DFT results

With DFT (r2SCAN), we obtain for Ca2Cu3ZnSn4 (P-4m2) an Im ε_inter at ħω = 3 eV of 16 and an Im ε_inter at ħω = 5 eV of 5.7. Calculations on Sc2FeNiC (P4/mmm) with DFT (r2SCAN) yield an Im ε_inter at ħω = 3 eV of 12 and an Im ε_inter at ħω = 5 eV of 7.5. With r2SCAN+rVV10, we obtain for In3Ga2Bi4 (C2/m) an Im ε_inter at ħω = 3 eV of 12 and an Im ε_inter at ħω = 5 eV of 4.1. With DFT (r2SCAN), we obtain for CaY5Ru4 (P4/mmm) an Im ε_inter at ħω = 3 eV of 8.9 and an Im ε_inter at ħω = 5 eV of 7.3. With DFT (r2SCAN), we obtain for RuPtCuSi (F-43m) an Im ε_inter at ħω = 0.5 eV of 15, an Im ε_inter at ħω = 0.75 eV of 19, an Im ε_inter at ħω = 1 eV of 19, an Im ε_inter at ħω = 1.25 eV of 25, an Im ε_inter at ħω = 1.5 eV of 27 and an Im ε_inter at ħω = 2 eV of 17. Calculations on MgNi2RhC (P4/mmm) with DFT (r2SCAN) yield an Im ε_inter at ħω = 3 eV of 8.7 and an Im ε_inter at ħω = 5 eV of 5.4. With DFT (r2SCAN), we obtain for Zn5GaAl2 (Immm) an Im ε_inter at ħω = 0.5 eV of 150, an Im ε_inter at ħω = 0.75 eV of 107, an Im ε_inter at ħω = 1 eV of 88, an Im ε_inter at ħω = 1.25 eV of 63, an Im ε_inter at ħω = 1.5 eV of 47 and an Im ε_inter at ħω = 2 eV of 20. Calculations on Ni4CuSb (C2/m) with DFT (r2SCAN) yield an Im ε_inter at ħω = 3 eV of 9.8 and an Im ε_inter at ħω = 5 eV of 8.1. Calculations on Hf2ZrNiPt2Al3 (Amm2) with DFT (r2SCAN) yield an Im ε_inter at ħω = 3 eV of 14 and an Im ε_inter at ħω = 5 eV of 10. Calculations on Y3Pt4Sn4 (Immm) with DFT (r2SCAN) yield an Im ε_inter at ħω = 0.5 eV of 45, an Im ε_inter at ħω = 0.75 eV of 34, an Im ε_inter at ħω = 1 eV of 30, an Im ε_inter at ħω = 1.25 eV of 27, an Im ε_inter at ħω = 1.5 eV of 19 and an Im ε_inter at ħω = 2 eV of 14. With DFT (r2SCAN), we obtain for YIrGa3 (Pm-3m) an Im ε_inter at ħω = 0.5 eV of 58, an Im ε_inter at ħω = 0.75 eV of 37, an Im ε_inter at ħω = 1 eV of 29, an Im ε_inter at ħω = 1.25 eV of 23, an Im ε_inter at ħω = 1.5 eV of 18 and an Im ε_inter at ħω = 2 eV of 19. With DFT (r2SCAN), we obtain for ordered IrSn0.75Si0.25 (Pm) an Im ε_inter at ħω = 3 eV of 11 and an Im ε_inter at ħω = 5 eV of 11. Calculations on CaCuIn (Pnma) with DFT (r2SCAN) yield an Im ε_inter at ħω = 3 eV of 8.0 and an Im ε_inter at ħω = 5 eV of 4.3. With DFT (r2SCAN), we obtain for Ta3VRu2 (Cmmm) an Im ε_inter at ħω = 3 eV of 21 and an Im ε_inter at ħω = 5 eV of 15. With DFT (r2SCAN), we obtain for SrLaPdPt (Amm2) an Im ε_inter at ħω = 0.5 eV of 40, an Im ε_inter at ħω = 0.75 eV of 23, an Im ε_inter at ħω = 1 eV of 12, an Im ε_inter at ħω = 1.25 eV of 15, an Im ε_inter at ħω = 1.5 eV of 20 and an Im ε_inter at ħω = 2 eV of 12. Calculations on Sr4AuGa3 (Pmm2) with DFT (r2SCAN) yield an Im ε_inter at ħω = 0.5 eV of 58, an Im ε_inter at ħω = 0.75 eV of 31, an Im ε_inter at ħω = 1 eV of 20, an Im ε_inter at ħω = 1.25 eV of 15, an Im ε_inter at ħω = 1.5 eV of 17 and an Im ε_inter at ħω = 2 eV of 9.5.